{"compound": "beta-Si3N4", "space_group": "P63/m", "system": "started as P63", "method": "GFN1-xTB (tight binding)", "relative energy E_rel (reference: P31c structure) [meV atom⁻¹]": -37.51}